Simulation summary

According to r²SCAN with HSE06 band edges, Hᵢ in BaSr₂MgSi₂O₈ in P3̄m1, No. 164 (growth conditions giving the lowest defect formation energy) has a formation energy (E_F = E_g/2) of 1.15 eV.

At the hybrid DFT (HSE06) level, titanium interstitial migration in ZnTe (q = +1, unpaired electrons: 3) shows an E_mig for 3D diffusion of 1.48 eV.